Calculated properties

We ran DFT-HSE06 on a neutral Ge-on-Si antisite (next to 1 Ge and 3 Si) in SnSiGe2 [P3m1] (32-atom cell) (remark: doubtful) and found that its electronic density of states near the Fermi level (within about 0.4 eV) is 0.136 states/eV per atom.
We ran HSE12 on the (11-20) surface of CsKZn2As2 [P-3m1] (10.5 Å film) and found that its computed VBM–CBM gap is 1.80 eV.
When an atomically thin sheet of monoclinic NbSe<sub>4</sub>Zr [No. 10] (1 layer thick) is calculated with DFT-r2SCAN (remark: doubtful), the electron work function is 5.17 eV.
We ran DFT-PBEsol on a (101) film of Sr2YCu3O6 (about 11 Å thick (on the ordered crystal's own axes), with Au for the outermost Cu) and found that its electron work function is 4.45 eV.
When the (11-20) facet of hexagonal BiN<sub>2</sub>SnTi<sub>4</sub> [No. 187] (6.4 Å thick) is calculated with DFT-PBEsol, the electronic density of states near the Fermi level (within about 0.2 eV) is 0.672 states/eV per atom.
When the (0 1 0) facet of monoclinic ordered K<sub>0.4</sub>Li<sub>0.6</sub>Br [No. 12] (8.4 Å thick) is calculated with DFT-PBEsol, the VBM depth below vacuum is 6.25 eV.
When an O<sub>C</sub> center (site 1 of 4) in rhombohedral ordered Ta<sub>0.625</sub>Nb<sub>0.375</sub>C [No. 166] (dopant: O, 12.5%) is calculated with DFT-HSE06, the electronic density of states near the Fermi level (within about 0.4 eV) is 0.274 states/eV per atom.
When the (0 1 0) facet of monoclinic Ga<sub>2</sub>O<sub>7</sub>V<sub>2</sub> [No. 12] (4.3 Å thick) is calculated with r2SCAN+rVV10, the surface formation energy is 1.32 J/m^2.
When orthorhombic ordered Sr<sub>0.5</sub>Ca<sub>1.5</sub>Ge [No. 26] is calculated with DFT-PBEsol, the elastic-constant Debye temperature T<sub>D</sub> is 276.6 K.
We ran DFT (LDA) on a v<sub>P</sub><sup>0</sup> center (site 5 of 6) in monoclinic Al<sub>4</sub>B<sub>3</sub>GaP<sub>8</sub> [No. 8] (32-site supercell, all Δμ = 0 relative to the elemental phases) (remark: doubtful: it includes the strain energy of another functional's geometry) and found that its defect formation energy is 2.49 eV.
When a H<sub>i</sub><sup>0</sup> center in tetragonal Ge<sub>2</sub>Nb<sub>5</sub>Sb [No. 140] (periodic cell with 32 atoms) is calculated with rev-vdW-DF2, the electronic density of states near the Fermi level (within about 0.4 eV) is 0.589 states/eV per atom.
When a Ru<sub>Co</sub> center in monoclinic CoGe<sub>2</sub>Pt [No. 11] (1/8 substitution) is calculated with DFT-PBEsol, the substitution energy E<sub>sub</sub> is 0.23 eV.
When monoclinic O<sub>4</sub>ScTa [No. 10] is calculated with rVV10, the ΔE<sub>f</sub> is -3.15 eV per atom.
We ran DFT-PBEsol on a slab cut parallel to the (100) plane of Au<sub>5</sub>SrZn (thickness of about 11 Å, with substitution of the outermost Au by Ag) and found that its average nearest-neighbor distance is 2.773 Å, its thickness between the outermost atoms is 9.815 Å and its nearest-neighbour separation between a substitutional atom and the host film is 2.751 Å.
We ran DFT-r2SCAN on the (1 0 1) facet of tetragonal BiTi<sub>3</sub> [No. 140] (11.8 Å thick) and found that its electronic density of states near the Fermi level (within about 0.2 eV) is 0.979 states/eV per atom.
When monoclinic Au<sub>2</sub>Ga<sub>4</sub>Sr<sub>3</sub> [No. 12] is calculated with DFT-r2SCAN, the ΔE<sub>f</sub> is -0.66 eV per atom.